Within r²SCAN, Mg2RhIr2Zn5 (P4/mbm) is found to have an ε2 at 0.5 eV excluding the intraband (Drude) term of 88, an ε2 at 0.75 eV excluding the intraband (Drude) term of 40, an ε2 at 1 eV excluding the intraband (Drude) term of 21, an ε2 at 1.25 eV excluding the intraband (Drude) term of 15, an ε2 at 1.5 eV excluding the intraband (Drude) term of 16 and an ε2 at 2 eV excluding the intraband (Drude) term of 13.
Within r²SCAN, Zr2IrAs (P21/m) is found to have an ε2 at 0.5 eV excluding the intraband (Drude) term of 52, an ε2 at 0.75 eV excluding the intraband (Drude) term of 26, an ε2 at 1 eV excluding the intraband (Drude) term of 19, an ε2 at 1.25 eV excluding the intraband (Drude) term of 19, an ε2 at 1.5 eV excluding the intraband (Drude) term of 20 and an ε2 at 2 eV excluding the intraband (Drude) term of 18.
Ni3PtSe8 (R-3m) was studied in r2SCAN+rVV10, where its ε2 at 3 eV excluding the intraband (Drude) term equals 10 and its ε2 at 5 eV excluding the intraband (Drude) term equals 4.4.
ordered RhSn0.5Si0.5 (Pmmn) was studied in r²SCAN, where its ε2 at 0.5 eV excluding the intraband (Drude) term equals 13, its ε2 at 0.75 eV excluding the intraband (Drude) term equals 12, its ε2 at 1 eV excluding the intraband (Drude) term equals 20, its ε2 at 1.25 eV excluding the intraband (Drude) term equals 26, its ε2 at 1.5 eV excluding the intraband (Drude) term equals 21 and its ε2 at 2 eV excluding the intraband (Drude) term equals 14.